crystal  space group  case  method  remark  result
TiLaAsO2  Cmcm  conduction electrons  HSE06 + spin-orbit coupling  -  Seebeck coefficient (1e+18 cm⁻³ doping, 600 K) -30 μV/K; Seebeck coefficient (1e+19 cm⁻³ doping, 600 K) -100 μV/K; Seebeck coefficient (1e+20 cm⁻³ doping, 600 K) -126 μV/K; Seebeck coefficient (1e+21 cm⁻³ doping, 600 K) -38 μV/K
Ga2GeTe  I-42d  conduction electrons  r²SCAN + spin-orbit coupling  The undoped crystal's own electrons and holes change the coefficient by 10 μV/K or more up to 10¹⁸ per cm³ at 900 K, and the second set's often at heavier doping and lower temperature too. Those values hang on the gap, and on giving electrons and holes the same relaxation time. r2SCAN usually makes a gap too narrow. HSE06 gives these bands a gap of 1.00 eV  Seebeck coefficient (1e+18 cm⁻³ doping, 600 K) -404 μV/K; Seebeck coefficient (1e+19 cm⁻³ doping, 600 K) -271 μV/K; Seebeck coefficient (1e+20 cm⁻³ doping, 600 K) -154 μV/K
Rb4OBr2  I4/mmm  p-type transport  HSE06 + spin-orbit coupling  -  Seebeck coefficient (1e+18 cm⁻³ doping, 600 K) 756 μV/K; Seebeck coefficient (1e+19 cm⁻³ doping, 600 K) 558 μV/K; Seebeck coefficient (1e+20 cm⁻³ doping, 600 K) 360 μV/K; Seebeck coefficient (1e+21 cm⁻³ doping, 600 K) 162 μV/K
InAlAs2  R3m  holes  r²SCAN + spin-orbit coupling  -  largest ratio of power factor to scattering time at 300 K 6.2 ×10¹⁰ W/(m K² s); largest ratio of power factor to scattering time at 600 K 21 ×10¹⁰ W/(m K² s); largest ratio of power factor to scattering time at 900 K 42 ×10¹⁰ W/(m K² s)
CuLa3GeSe7  P63  -  r²SCAN+rVV10 and r²SCAN  -  centre of the most intense infrared absorption band 167 1/cm; integrated intensity of the strongest infrared absorption band 979 km/mol; IR intensity summed over all modes 2844 km/mol; frequency of the highest polar LO mode 305 1/cm
LaSbO4  P21/c  at 600 K  r²SCAN  -  phononic part of the thermal conductivity for heat flow along the crystallographic a axis 1.7 W/(m·K); lattice thermal conductivity along [010] 1.7 W/(m·K); lattice thermal conductivity κl in the c direction 1.4 W/(m·K)
calcium gallium nitride (Ca3Ga2N4)  C2/m  600 K  r²SCAN  -  phonon frequency below which 50% of the heat is carried for a grain size of 100 nm 103 1/cm; phonon frequency below which 90% of the heat is carried for a grain size of 100 nm 295 1/cm
TiZnAs2O6  Cm  -  r²SCAN  -  C11 180 GPa; C12 106 GPa; C13 29.9 GPa; C22 193 GPa; C23 37.2 GPa; C33 86.1 GPa
B2 ZnAu  Pm-3m  -  r²SCAN  -  plasma frequency ωp 9.7 eV; root-mean-square Fermi velocity 1.57 ×10⁶ m/s; ω_log 4.6 meV; coupling-weighted RMS phonon energy 8.4 meV; EPC constant λ × second moment of the phonon energy ⟨ω²⟩ 52 meV²; energy below which phonons contribute 50% of the EPC constant λ 4.8 meV
lanthanum silver oxide (LaAgO2)  R-3m  p-type transport  HSE06 + spin-orbit coupling  -  Seebeck coefficient (1e+18 cm⁻³ doping, 600 K) 830 μV/K; Seebeck coefficient (1e+19 cm⁻³ doping, 600 K) 632 μV/K; Seebeck coefficient (1e+20 cm⁻³ doping, 600 K) 433 μV/K; Seebeck coefficient (1e+21 cm⁻³ doping, 600 K) 235 μV/K
lithium erbium tungsten oxide (LiErW2O8)  P2/c  300 K  r²SCAN  -  phonon frequency below which 50% of the heat is carried for a grain size of 100 nm 70 1/cm; phonon frequency below which 90% of the heat is carried for a grain size of 100 nm 444 1/cm
potassium platinum sulfide (K2PtS2)  Immm  300 K  r²SCAN  -  phonon frequency below which 50% of the heat is carried for a grain size of 100 nm 74 1/cm; phonon frequency below which 90% of the heat is carried for a grain size of 100 nm 143 1/cm